Calculated properties

Calculations on Cs1 O4 P1 Pd1 in No. 140 with r²SCAN+rVV10 yield a magnetic moment of 0.0 μB/atom. With r²SCAN+D3, we obtain for Au1 I1 Te2 in No. 51 a magnetic moment of 0.0 μB/atom. With r²SCAN+rVV10, we obtain for Sb5 U3 V1 in No. 193 a magnetic moment of 1.1 μB/atom. With r²SCAN+rVV10, we obtain for ordered Ta₁.₅Nb₀.₅Te in No. 51 (remark: the magnetic order is undecided) a magnetic moment of 0.1 μB/atom. With r²SCAN+rVV10, we obtain for Mn(NH3)O in P21/m a magnetic moment of 0.0 μB/atom. Calculations on La1 Ni1 Pt4 in No. 191 with r2SCAN yield a magnetic moment of 0.2 μB/atom. Calculations on Ba1 Cl6 Th1 in No. 84 with r²SCAN+rVV10 yield a magnetic moment of 0.0 μB/atom. Calculations on CuSO4 in Pnma with r²SCANh yield a magnetic moment of 0.0 μB/atom.